Simulation summary

crystal & symmetry & functional & average Mo-site bond length (6 nearest neighbors) [Å] \\
\hline
monoclinic MoTaCN & Cm, #8 & PBEsol & 2.198 \\
MoW3S2Se6 & Pm & PBE+D3(BJ) & 2.522 \\
monoclinic tantalum molybdenum oxide (TaMoO$_{4}$) & P2$_{1}$/c, #14 & PBE & 2.124 \\
NbMoS2Se2 & Cm & PBE+D3(BJ) & 2.478 \\
monoclinic hafnium molybdenum titanium oxide (HfMoTi$_{2}$O$_{8}$) & C2/m, #12 & PBEsol & 1.994 \\
monoclinic Sn$_{2}$Mo$_{2}$S$_{5}$Se$_{3}$ & Cm, #8 & rev-vdW-DF2 & 2.477 \\
MgZnMo2O8 & P2 & PBE & 1.961 \\
monoclinic molybdenum iridium selenide (MoIrSe$_{4}$) & P2/m, #10 & rVV10 & 2.604 \\
Sr2HfMoN4 & C2/m & PBEsol & 2.165 \\
monoclinic tungsten molybdenum oxide (WMo$_{3}$O$_{8}$) & P2/m, #10 & r2SCAN & 2.020 \\
monoclinic titanium molybdenum selenide (TiMoSe$_{4}$) & P2/m, #10 & rVV10 & 2.590 \\
Nb2TiMoS8 & Cm & PBEsol & 2.407 \\
MoNi3Ge2Si2 & Pm & PBE & 2.540 \\
monoclinic tungsten molybdenum oxide (WMoO$_{4}$) & P2$_{1}$/c, #14 & PBE & 2.041 \\
monoclinic molybdenum platinum sulfide (MoPtS$_{4}$) & P2/m, #10 & PBE+D3(BJ) & 2.415 \\